First-principles data

Calculations on Sn3C2Ge (P3m1) (-3.6% biaxial strain in the (0001) plane, other dimensions held) with PBEsol (remark: doubtful) yield an energy relative to the unstrained cell of 34.56 meV/atom.
Calculations on ZnGaS2Cl (P2/m, No. 10) (at 3 gigapascals) with PBE yield a lattice constant a of 3.931 Å, a lattice constant b of 3.480 Å, a lattice constant c of 7.372 Å, a density of 3.934 g/cm³, a mean distance to the nearest neighbour of 2.382 Å and a shortest distance from Cl to its first shell of neighbours of 2.625 Å.
With PBE+D3(BJ), we obtain for silica (SiO2) (C2, No. 5) (uniaxially strained by -1% along [010]) (remark: doubtful) a hole mass (harmonic mean over directions) of 4.707 m_e.
Calculations on GaAlB2N4 (Cm) (-1.2% biaxial strain in the (001) plane) with PET-OMAD-S+D3(BJ) (machine-learned potential) yield an energy relative to the unstrained cell of 3.978 meV/atom and a mean in-plane stress, positive in tension of -6.678 GPa.
Calculations on cubic BaNbO3 (at 6 gigapascals) with r²SCAN+rVV10 yield a density of states within about 0.2 eV of the Fermi level of 0.245 states/eV per atom.
With PET-OMat-S (machine-learned potential), we obtain for intermetallic MgSc4CdAl2 (R-3m, No. 166) an energy of formation of -0.3 eV per atom.
With r2SCAN, we obtain for Ge2Hf3C3Sn2 (R3m) a density of states within about 0.2 eV of the Fermi level of 0.255 states/eV per atom.
Calculations on BaSrHfTiO6 (Pmm2, No. 25) ((001) in-plane biaxial strain of -1.5%) with LDA (remark: without LO-TO splitting) yield a top optical phonon of 866 cm⁻¹.
With PBEsol, we obtain for cubic Laves phase CaAl2 ((001) in-plane biaxial strain of +3%) a density of 2.387 g/cm³, a mean distance to the nearest neighbour of 2.978 Å, a shortest distance from Ca to its first shell of neighbours of 3.273 Å, a longest distance from Ca to its first shell of neighbours of 3.491 Å and a strain normal to the (001) plane of -1.330 %. In experiments on unstrained CaAl2 (Fd-3m), the density is 2.405 g/cm³ (X-ray density).
With PBE, we obtain for β-molybdenum digermanide ((001) in-plane biaxial strain of +1%) (remark: without LO-TO splitting) a top optical phonon of 257 cm⁻¹.
Calculations on intermetallic Ba3Al2Sn2 (Immm, No. 71) with MS2 yield a theoretical band gap of 0.0 eV.
Calculations on ScAlO3 (R32) with PBEsol yield a lattice constant a of 5.064 Å, a lattice constant c of 13.57 Å, a density of 3.965 g/cm³, a mean distance to the nearest neighbour of 1.956 Å, a shortest distance from O to its first shell of neighbours of 1.911 Å and a longest distance from O to its first shell of neighbours of 2.009 Å. Experiment gives ScAlO3 (perovskite, Pnma) a density of 4.28 g/cm³.
With r2SCAN, we obtain for the lithium cadmium hydride LiCdH2 (P4/mmm, No. 123) a density of 4.250 g/cm³, a mean distance to the nearest neighbour of 2.094 Å, a lattice constant a of 3.921 Å, a lattice constant c of 3.085 Å and a mean distance from the Cd site to its 4 nearest neighbours of 1.960 Å.
Calculations on the potassium magnesium hafnium oxide K2MgHfO4 (C2/m, No. 12) (uniaxially strained by +2% along [001]) with PBEsol yield a volume of 14 Å³ per atom.
With PBE, we obtain for Co2Ni2GeSi3 (Pm) (-1.5% biaxial strain in the (001) plane) a longest distance from Ge to its first shell of neighbours of 2.610 Å and a strain normal to the (001) plane of 1.410 %.
Calculations on chromium monoboride (CrB) (Cmcm, No. 63) (uniaxially strained by +2% along [010]) with r2SCAN (remark: without LO-TO splitting) yield a top optical phonon of 836 cm⁻¹.
With PBE, we obtain for the magnesium zinc oxide MgZnO2 (Pmmn, No. 59) a hole mass (harmonic mean over directions) of 1.353 m_e.
With PBE, we obtain for a 2D form of cadmium indium aluminum sulfide CdInAlS4 an energy of formation of -0.7 eV per atom.
With r2SCAN, we obtain for intermetallic Ca4SnBi (P4mm, No. 99) a density of 4.044 g/cm³, a mean distance to the nearest neighbour of 3.212 Å, a lattice constant a of 4.885 Å, a lattice constant c of 8.396 Å and a mean distance from the Sn site to its 9 nearest neighbours of 3.361 Å.
Calculations on the copper bismuth oxide CuBiO2 (P4mm, No. 99) with PBE+D3(BJ) yield an energy of formation of -0.7 eV per atom.
Calculations on monoclinic WO3 (P21/c) (+0.8% biaxial strain in the (001) plane) with PBEsol yield an energy relative to the unstrained cell of 0.498 meV/atom and a mean in-plane stress, positive in tension of 0.942 GPa.
With CHGNet 0.3.0 (machine-learned potential), we obtain for intermetallic ScTaPd6 (P4/mmm, No. 123) (uniaxially strained by +3% along [001]) an energy relative to the unstrained cell of 2.320 meV/atom and a uniaxial stress, positive in tension of 1.627 GPa.
With PBEsol, we obtain for Pd4SiGe (P-6m2, No. 187) a density of 10.24 g/cm³, a mean distance to the nearest neighbour of 2.535 Å, a lattice constant a of 4.209 Å, a lattice constant c of 5.564 Å and a mean distance from the Pd site to its first shell of neighbours of 2.753 Å.
With PBE, we obtain for a 2D form of SnSTe a mean distance to the nearest neighbour of 2.823 Å, a height between the outermost atoms of 4.036 Å, a lattice constant a of 3.636 Å and a mean distance from the Sn site to its 3 nearest neighbours of 2.603 Å.